When Ir₂MgNi (Cm) is calculated with r2SCAN meta-GGA, the field gradient Vzz (Mg) is -1.32 ×10²¹ V/m², the field gradient's asymmetry (Mg) is 0.45, the quadrupole coupling size (Mg) is 6.35 MHz, the highest NQR line (Mg) is 1.84 MHz, the field gradient Vzz (Ni) is 1.72 ×10²¹ V/m² and the field gradient's asymmetry (Ni) is 0.35.
When CaLaIr4Si4 (P4/mmm) is calculated with r2SCAN meta-GGA, the field gradient Vzz (Ca) is -1.73 ×10²¹ V/m², the field gradient's asymmetry (Ca) is 0.00, the quadrupole coupling size (Ca) is 1.70 MHz, the highest NQR line (Ca) is 0.365 MHz, the field gradient Vzz (La) is -9.52 ×10²¹ V/m² and the field gradient's asymmetry (La) is 0.00.